At the r2SCAN+D3(BJ) level, Hf3S5Se in Cm (remark: doubtful) shows a conduction-band effective mass of 0.60 m_e.
At the mBEEF level, Pb_In in K2NaInBr4 in P2/m, No. 10 (1/4 substitution) (remark: doubtful: it includes the strain energy of another functional's geometry) shows a substitution energy of 1.22 eV.